Calculated properties

r2SCAN gives an O atom (neighbours Ga at 1.79 Å (which has 4 O), Ga at 1.79 Å (4 O); 2.98 Å from the defect) at an O vacancy (charge +2; the missing O was bonded to 2 In and 2 Zn; nearest metals Zn at 2.3 Å, Zn at 3.1 Å, In at 3.1 Å and In at 3.2 Å) in low-density amorphous InGaZnO4 (5.24 g/cm³) (remark: such values missed their lab check; a learned potential made the glass) a nuclear quadrupole coupling constant C_Q of ¹⁷O of -5.15 MHz and a quadrupolar asymmetry parameter η_Q of 0.56.

HSE06 predicts that Cu on La's site in hexagonal La2O3 (space group P-3m1) (in its lowest form at each charge) (remark: not checked against measurements) has an Ω_rel at q = 0 of -3.9 Å3, a formation energy sensitivity to equibiaxial tensile strain in the (001) plane for the defect with charge 0, ∂E_form/∂ε of -44 meV/%, a rate of change of the formation energy with uniaxial-stress tensile strain along [100], q = 0, lowest value over orientations of -37 meV/% and a strain derivative of the defect formation energy for uniaxial stress along [100] (tensile strain positive), charge state 0, maximum over defect orientations of 10 meV/%.

PBE0-D3(BJ)/SMD//B3LYP-D4 predicts that HF2⁻-induced Si–Si cleavage of Si(OH)3-SiH3 in water (cluster model for Si) (4 added explicit waters, c(etchant) = 1 mol/L, along the associative path) (remark: this method missed its lab check) has a Gibbs free energy of activation ΔG‡ at 25 °C for the greatest climb from the reactants or any previously reached minimum of 50.7 kJ/mol and a log10 of the per-bond transition state theory rate in s⁻¹ at 25 °C in 1 M etchant of 3.9.

HISS predicts that Mg_Ga near the a-Al2O3/a-InGa3Zn2O8 interface (2.3 Å into the a-InGa3Zn2O8 from interface 1) (remark: one site in one model; shallow levels aren't counted) has a preferred charge state for a Fermi level at the valence band top of amorphous InGa3Zn2O8 of 0.00 e and an equilibrium defect charge in the n-type limit, E_F = E_C of amorphous InGa3Zn2O8 of -1 e.

DD-RSH-CAM predicts that Cd on Al's site in alpha-Al2O3 (space group R-3c) (remark: this charge state isn't settled) has a nearest-neighbour Cd–O distance, charge state -3 of 2.18 Å and a distance of the Cd atom from the lattice site, charge -3 of 0.35 Å.

ωB97X-D3(BJ) gives the transition state of the gas-phase silylation Ir(EtCp)(cod) + SiH4 → Ir(SiH3)(cod) + EtCpH (singlet path, step 2 of 2; EtCpH: 1-ethylcyclopentadiene, cod: 1,5-cyclooctadiene) a modulus of the imaginary frequency ω‡ of 747 cm^-1, a r(Ir–H) for the extra bond linking the two reactants of 1.70 Å, a Mayer bond order of the additional Ir–H bond between the two reactants of 0.49 and a sum of Hirshfeld charges on the atoms of the first reactant of 0.15 e.

ωB97M-V//ωB97X-D3(BJ) predicts that gaseous WF6(PMe3) (name: hexafluoro(trimethylphosphine)tungsten) has a contribution of tungsten 5d atomic orbitals to the molecular orbital holding the excess electron in the dissociated anion of 65 %, a contribution of fluorine 2p atomic orbitals to the molecular orbital holding the excess electron in the dissociated anion of 28 %, an excess-electron orbital weight outside the occupied shells of the isolated atoms (dissociated anion) of 7 % and an RMS radius of the excess-electron orbital in the fragmented anion of 1.4 Å.

RPBE//r²SCAN+rVV10 predicts that the etch step (*Si)SiH2(OH) → *Si(OH) + SiH2(g) (SiH2 leaving) on Si(111) with one H bonded to every outermost Si atom (1.15 nm² slab cell) (remark: r2SCAN+rVV10 missed its lab check on desorption; a structure isn't fully relaxed) has a ΔE to the separated products of 2.50 eV.